First-principles data

Formula, Space group, Theory, Average bond length from La to its 4 closest atoms [Å], Average bond length from Y to its 4 closest atoms [Å]
LaY2Ga3N6, C2, HSE06, 2.504, 2.328